First-principles data

interstitial H near Si3N4-covered polar faces of GaN, Si3N4 on N-face GaN(000-1), interface 2, 4.9 Å deep in the GaN, 1 N neighbours for q = +1, 3 Ga for q = -1 by HISS (remark: one site in one model; shallow levels aren't counted) => q(EF = E_VBM), GaN 1 e, stable charge state for the Fermi level at the GaN conduction band minimum -1 e